Calculated properties

CaMg3 in Fm-3m; LDA; N(E) within ~0.2 eV of E$_F$ 0.580 states/eV per atom; avg. Fermi velocity v$_F$ 6.069 10⁵ m/s
Cu$_2$La$_2$SbP in P-6m2; HISS; N(E) within ~0.2 eV of E$_F$ 0.631 states/eV per atom
Ti$_2$W$_2$Ta in I4/mmm, fixed TaW$_2$Mo$_2$ cell; LDA (VWN); N(E) within ~0.2 eV of E$_F$ 1.304 states/eV per atom
Nb3CoAl3Si2 in P-62m; PBEsol; N(E) within ~0.2 eV of E$_F$ 0.448 states/eV per atom; G$_{VRH}$ 86.65 GPa; modulus of elasticity (Hill average) 223.8 GPa; elastic stiffness c11 272.6 GPa; elastic stiffness c12 129.4 GPa; elastic stiffness c13 139.2 GPa
Cu$_3$AgIr in Cm; SOGGA11; N(E) within ~0.2 eV of E$_F$ 0.569 states/eV per atom
RuTa in P4/nmm, fixed VRu cell; LDA; N(E) within ~0.2 eV of E$_F$ 0.651 states/eV per atom; avg. Fermi velocity v$_F$ 4.428 10⁵ m/s
GaFe$_5$ in Cmmm; PBEsol; N(E) within ~0.2 eV of E$_F$ 0.873 states/eV per atom; spin polarization near E$_F$ -10.72 %; maximum site-projected spin moment 2.325 μB
Au$_2$ScBa in P4/mmm; HSE12s+SOC; N(E) within ~0.2 eV of E$_F$ 0.646 states/eV per atom; avg. Fermi velocity v$_F$ 4.431 10⁵ m/s
europium disilicide (EuSi$_2$) in P6/mmm; PBEsol (remark: not the ground state); N(E) within ~0.2 eV of E$_F$ 0.698 states/eV per atom; avg. Fermi velocity v$_F$ 2.706 10⁵ m/s; spin polarization near E$_F$ 40.19 %; maximum site-projected spin moment 6.433 μB
PdPt$_3$ in Pm-3m, fixed Pt$_3$Ag cell; PBEsol; N(E) within ~0.2 eV of E$_F$ 1.881 states/eV per atom; free-carrier plasma energy averaged over all directions 7.559 eV; direction-averaged ρλ 4.138 10⁻¹⁶ Ω m²
BiLa$_3$As$_2$ in Immm; r²SCAN+SOC; N(E) within ~0.2 eV of E$_F$ 0.118 states/eV per atom
NiCuSb in P4/nmm; AM05; N(E) within ~0.2 eV of E$_F$ 0.587 states/eV per atom
NiIr$_2$La$_2$ in Immm, under biaxial strain of +4.5% in the (001) plane; PBEsol; N(E) within ~0.2 eV of E$_F$ 0.522 states/eV per atom; strain energy 54.24 meV/atom; mean in-plane stress (negative in compression) 8.880 GPa
ZrPd3Au2 in Cmmm, +2% biaxial strain in the (001) plane; HSE06; N(E) within ~0.2 eV of E$_F$ 0.271 states/eV per atom; strain energy 7.278 meV/atom; mean in-plane stress (negative in compression) 3.284 GPa
TaCu2Ga3 in P4/mmm; LDA; N(E) within ~0.2 eV of E$_F$ 0.417 states/eV per atom
CuC$_2$N$_2$Te$_2$ in P-1; PBEsol; N(E) within ~0.2 eV of E$_F$ 0.117 states/eV per atom
WMoIrNi in Pmmm; r²SCAN+rVV10; N(E) within ~0.2 eV of E$_F$ 0.613 states/eV per atom; avg. Fermi velocity v$_F$ 4.418 10⁵ m/s
NiCo$_4$Sc$_5$ in P4/mmm, uniaxially strained by +1.6% along [100]; PBEsol; N(E) within ~0.2 eV of E$_F$ 0.544 states/eV per atom; spin polarization near E$_F$ 20.29 %; maximum site-projected spin moment 0.405 μB; strain energy 1.176 meV/atom; stress along the uniaxial loading direction (positive for tension) 1.942 GPa
Nb$_3$Ta$_4$ in I4/mmm; PBEsol; N(E) within ~0.2 eV of E$_F$ 1.445 states/eV per atom
NiPt$_4$Co in P4/mmm, +2.25% [100] uniaxial strain, lateral dimensions fixed; PBEsol; N(E) within ~0.2 eV of E$_F$ 1.230 states/eV per atom; spin polarization near E$_F$ -47.48 %; maximum site-projected spin moment 2.025 μB; strain energy 9.405 meV/atom; stress along the uniaxial loading direction (positive for tension) 9.250 GPa
ZnAuZrMg in F-43m; MS-PBEl; N(E) within ~0.2 eV of E$_F$ 0.396 states/eV per atom; avg. Fermi velocity v$_F$ 5.875 10⁵ m/s
Cu$_4$AuEr in F-43m, under biaxial strain of +2.4% in the (001) plane; PBEsol; N(E) within ~0.2 eV of E$_F$ 1.420 states/eV per atom; spin polarization near E$_F$ -57.99 %; maximum site-projected spin moment 2.589 μB; strain energy 8.736 meV/atom; mean in-plane stress (negative in compression) 3.818 GPa
NiPtIr$_2$ in Pmmm; LDA; N(E) within ~0.2 eV of E$_F$ 1.284 states/eV per atom; avg. Fermi velocity v$_F$ 3.011 10⁵ m/s
Ir$_2$NbTi$_3$ in Cmmm; BLYP; N(E) within ~0.2 eV of E$_F$ 0.557 states/eV per atom